DFT results

According to GGA-PBE, a Pb_{Bi} center (site 1 of 2) in a sheet of Bi2InSbTe6 (1 in 4) (remark: doubtful: the moment doesn't fit the electron count, so bands are partly filled on this k-mesh) has a total spin moment per cell of 0.778 Bohr magnetons and a maximum site-projected spin moment of 0.119 Bohr magnetons.
According to GGA-PBE, Pb substituting for Tl in Y3TlZnP4 (P-43m) (1 in 4) (remark: doubtful: the moment doesn't fit the electron count, so bands are partly filled on this k-mesh) has a total spin moment per cell of 0.769 Bohr magnetons and a maximum site-projected spin moment of 0.044 Bohr magnetons.